{"compound": "WF6 adsorbed on bare monoclinic ZrO2(001)", "system": "coverage 0.93 per nm², intact", "method": "HSE06-D3//r2SCAN+rVV10", "remark": "not checked against measurements; the surface is metastable, as it has a lower form; at best metastable, as a reacted form is lower in r2SCAN+rVV10; a bond of the surface opens", "adsorption energy (negative if bound) [eV]": -3.45}
{"compound": "CO2 adsorbed on bare hexagonal La2O3(0001)", "system": "0.83 intact molecules per nm²", "method": "rev-vdW-DF2//r2SCAN+rVV10", "remark": "a bond of the surface opens", "adsorption energy (negative if bound) [eV]": -1.09}
{"compound": "BCl3 on H-terminated 4H-SiC(000-1), all top-layer C dangling bonds capped by H", "system": "1.02 intact molecules per nm²", "method": "HSE06-D3//r2SCAN+rVV10", "remark": "not checked against measurements", "adsorption energy (negative if bound) [eV]": -0.44}
{"compound": "I adatom on Co-precovered, Si-terminated CoSi2(111) (5.4 Co/nm²)", "system": "slab area 1.12 × 10⁻¹⁴ cm² per cell", "method": "RPBE//rev-vdW-DF2", "remark": "the same calculation in rev-vdW-DF2 missed its lab check on clean surfaces", "adsorption energy (negative if bound) [eV]": -2.53, "change in adsorption energy from the clean surface (positive if weaker) [eV]": -0.57}
{"compound": "SiHCl3/β-Si3N4(0001) (clean surface)", "system": "0.67 intact molecules per nm²", "method": "RPBE-D3//r2SCAN+rVV10", "remark": "not checked against measurements; the surface is metastable, as it has a lower form; at best metastable, as a reacted form is lower in r2SCAN+rVV10", "adsorption energy (negative if bound) [eV]": -2.63}
{"compound": "CH4 adsorbed on Mo(321) precovered with 7.2 CH3 per nm²", "system": "1.11 nm² cell", "method": "r2SCAN+rVV10//rev-vdW-DF2", "remark": "the same calculation in rev-vdW-DF2 missed its lab check on clean surfaces; the search may have missed a lower arrangement of the layer", "adsorption energy (negative if bound) [eV]": -0.22, "change in adsorption energy from the clean surface (positive if weaker) [eV]": 0.12}
{"compound": "Co(CO)3(NO) on Si(111) terminated by one H atom per surface Si atom", "system": "0.87 intact molecules per nm²", "method": "r2SCAN+rVV10", "remark": "not checked against measurements", "adsorption energy (negative if bound) [eV]": -0.28}
{"compound": "Ti(CH3CH(CH3)O)4 adsorbed on Si/Ti-terminated C54-TiSi2(131) (axes a < b < c)", "method": "rev-vdW-DF2", "remark": "this method missed its lab check", "adsorption energy (negative if bound) [eV]": -3.74, "formation energy (against Ti(s), CH4(g), H2O(g) and H2(g)) [eV]": 0.50}
{"compound": "cyclopentadiene adsorbed on Al/Ru-terminated RuAl(110)", "method": "optB88-vdW//rev-vdW-DF2", "remark": "the same calculation in rev-vdW-DF2 missed its lab check", "adsorption energy (negative if bound) [eV]": -1.94, "formation energy (against CH4(g) and H2(g)) [eV]": 4.03}
{"compound": "NH2 on the P-dimer-terminated InP(100)-(2×2) surface with one H on each dimer", "system": "0.72 intact molecules per nm²", "method": "r2SCAN+rVV10", "remark": "not checked against measurements; a self-trapped state could be lower; the gap nearly closes, so it's sensitive to the cell and method; at best metastable, as a reacted form is lower in r2SCAN+rVV10", "adsorption energy (negative if bound) [eV]": -1.47}
{"compound": "RuCp2 adsorbed on AlN(0001), with OH on three in four of the top Al atoms and H2O on the rest", "system": "1.00 intact molecules per nm²", "method": "r2SCAN+rVV10", "remark": "not checked against measurements; the slab has an unscreened polarization field; the surface is metastable, as it has a lower form; a bond of the surface opens", "adsorption energy (negative if bound) [eV]": -0.57}
{"compound": "MoCl5 on α-cristobalite SiO2 (101) with 4.9 F per square nanometre", "system": "0.61 intact molecules per nm²", "method": "ωB97M-V//r2SCAN+rVV10", "remark": "not checked against measurements", "adsorption energy (negative if bound) [eV]": -0.56}
{"compound": "Hf(NEtMe)4 adsorbed on hydroxylated bixbyite In2O3(111), with 3.4 bridging OH per nm²", "system": "0.56 intact molecules per nm²", "method": "r2SCAN+rVV10", "remark": "not checked against measurements; at best metastable, as a reacted form is lower in r2SCAN+rVV10; a bond of the surface opens", "adsorption energy (negative if bound) [eV]": -1.90}
{"compound": "MoO2Br2 adsorbed on Si-terminated tetragonal MoSi2(112) precovered with 4.0 N(CH3)2 per nm²", "system": "1.24 nm² cell", "method": "RPBE//rev-vdW-DF2", "remark": "the same calculation in rev-vdW-DF2 missed its lab check on clean surfaces; the surface itself rearranges", "adsorption energy (negative if bound) [eV]": 0.18}
{"compound": "SiH2I2_ad on the CoSi(100) facet terminated by both Co and Si and already bearing I adatoms at an areal density of 5.1 nm⁻²", "system": "slab area 1.17 × 10⁻¹⁴ cm² per cell", "method": "rev-vdW-DF2", "remark": "this method missed its lab check on clean surfaces; it may split as it lands; the search may have missed a lower arrangement of the layer", "adsorption energy (negative if bound) [eV]": -0.38}
{"compound": "H2 on Al-terminated Al3Ta(110) with 3.6 preadsorbed N(CH3)2 per nm²", "system": "slab area 1.4 × 10⁻¹⁴ cm² per cell", "method": "rev-vdW-DF2", "remark": "this method missed its lab check on clean surfaces", "adsorption energy (negative if bound) [eV]": -0.08, "change in adsorption energy from the clean surface (positive if weaker) [eV]": -0.02}
{"compound": "chd adsorbed on Rh(111) precovered with 9.9 F per nm²", "system": "1.01 nm² cell, chd: 1,3-cyclohexadiene", "method": "optB88-vdW//rev-vdW-DF2", "remark": "the same calculation in rev-vdW-DF2 missed its lab check on clean surfaces", "adsorption energy (negative if bound) [eV]": -2.53, "change in adsorption energy from the clean surface (positive if weaker) [eV]": -0.22}
{"compound": "additional CH3 adsorbed on Al/Sc-terminated Al3Sc(111) precovered with 8.6 CH3 per square nanometre", "system": "slab area 1.16 × 10⁻¹⁴ cm² per cell", "method": "r2SCAN+rVV10//rev-vdW-DF2", "remark": "the same calculation in rev-vdW-DF2 missed its lab check on clean surfaces", "adsorption energy (negative if bound) [eV]": -1.39, "change in adsorption energy from the clean surface (positive if weaker) [eV]": 0.68}
{"compound": "W-precovered (18.5 atoms/nm²) Si termination of tetragonal WSi2(112) with one I adatom added", "system": "slab area 1.24 × 10⁻¹⁴ cm² per cell", "method": "RPBE//rev-vdW-DF2", "remark": "the same calculation in rev-vdW-DF2 missed its lab check on clean surfaces; the layer is metastable", "adsorption energy (negative if bound) [eV]": -3.82, "change in adsorption energy from the clean surface (positive if weaker) [eV]": -1.47}
{"compound": "CoCp2 adsorbed on a free monolayer of WS2", "system": "0.72 intact molecules per nm²", "method": "HSE06-D3//r2SCAN+rVV10", "remark": "not checked against measurements; the gap nearly closes, so it's sensitive to the cell and method", "adsorption energy (negative if bound) [eV]": -0.67}
{"compound": "CO(ads) on a-Ta2O5, OH site density 4.7 /nm²", "system": "0.79 intact molecules per nm²", "method": "rev-vdW-DF2//r2SCAN+rVV10", "remark": "not checked against measurements; one small patch, and a learned potential made the glass; the surface is metastable, as it has a lower form", "adsorption energy (negative if bound) [eV]": -0.33}
{"compound": "Cu(acac)2 adsorbed on Al/Cu-terminated θ-CuAl2(101)", "system": "acac: acetylacetonate", "method": "RPBE//rev-vdW-DF2", "remark": "the same calculation in rev-vdW-DF2 missed its lab check; some starts fell apart, so it may be short-lived", "adsorption energy (negative if bound) [eV]": -2.16, "formation energy (against Cu(s), CH4(g), H2O(g) and H2(g)) [eV]": 11.25}
{"compound": "Sn(NMe2)4 adsorbed on bare Cu2O(111)", "system": "coverage 0.81 per nm², intact", "method": "RPBE-D3//r2SCAN+rVV10", "remark": "not checked against measurements", "adsorption energy (negative if bound) [eV]": -3.84}
{"compound": "hydroxylated monoclinic HfO2(-111) with 2.3 terminal OH, 2.3 bridging OH and 2.3 H2O per nm², with NO adsorbed", "system": "0.76 intact molecules per nm²", "method": "ωB97M-V//r2SCAN+rVV10", "remark": "not checked against measurements", "adsorption energy (negative if bound) [eV]": -0.37}
{"compound": "RuCp2 adsorbed on Ru(10-15) precovered with 8.9 NH per nm²", "system": "slab area 1.69 × 10⁻¹⁴ cm² per cell", "method": "optB88-vdW//rev-vdW-DF2", "remark": "the same calculation in rev-vdW-DF2 missed its lab check on clean surfaces", "adsorption energy (negative if bound) [eV]": -1.03}
{"compound": "acetic acid adsorbed on GaN(0001), with three F for every four top Ga atoms", "system": "0.95 intact molecules per nm²", "method": "ωB97M-V//r2SCAN+rVV10", "remark": "not checked against measurements; the slab has an unscreened polarization field; a bond of the surface opens", "adsorption energy (negative if bound) [eV]": -2.19}
{"compound": "WF6 adsorbed on chlorinated α-Al2O3(0001) bearing 5.1 terminal Cl and 5.1 bridging OH per nm²", "system": "0.73 intact molecules per nm²", "method": "RPBE-D3//r2SCAN+rVV10", "remark": "not checked against measurements; at best metastable, as a reacted form is lower in r2SCAN+rVV10", "adsorption energy (negative if bound) [eV]": -0.18}
{"compound": "SiCl4 adsorbed on Si-terminated PtSi(011) (b < a < c) precovered with 10.1 Pt nm⁻²", "system": "slab area 1.58 × 10⁻¹⁴ cm² per cell", "method": "optB88-vdW//rev-vdW-DF2", "remark": "the same calculation in rev-vdW-DF2 missed its lab check on clean surfaces", "adsorption energy (negative if bound) [eV]": -0.74}
{"compound": "HCl adsorbed on Ni-terminated δ-Ni2Si(100) (axes b < a < c) precovered with 2.9 PF3 per nm²", "system": "slab area 1.05 × 10⁻¹⁴ cm² per cell", "method": "RPBE//rev-vdW-DF2", "remark": "the same calculation in rev-vdW-DF2 missed its lab check on clean surfaces", "adsorption energy (negative if bound) [eV]": 0.10}
{"compound": "adsorbed SiH2I2 on iPr-amd-precovered (1.3 nm⁻²) Ni/Si-terminated NiSi(111)", "system": "1.54 nm² cell, iPr-amd: N,N'-diisopropylacetamidinate", "method": "r2SCAN+rVV10//rev-vdW-DF2", "remark": "the same calculation in rev-vdW-DF2 missed its lab check on clean surfaces; an adsorbed state may be short-lived", "adsorption energy (negative if bound) [eV]": -0.65}
{"compound": "Al(C2H5)2F on the Al-terminated (110) surface of D0₂₃ ZrAl3", "method": "RPBE//rev-vdW-DF2", "remark": "the same calculation in rev-vdW-DF2 missed its lab check; some starts fell apart, so it may be short-lived", "adsorption energy (negative if bound) [eV]": -0.71, "formation energy (against Al(s), CH4(g), HF(g) and H2(g)) [eV]": 1.22}
{"compound": "MoCl5 adsorbed on hydroxylated bixbyite Y2O3(111), with 3.1 bridging OH per nm²", "system": "coverage 0.52 per nm², intact", "method": "RPBE-D3//r2SCAN+rVV10", "remark": "not checked against measurements; at best metastable, as a reacted form is lower in r2SCAN+rVV10; a bond of the surface opens", "adsorption energy (negative if bound) [eV]": -3.58}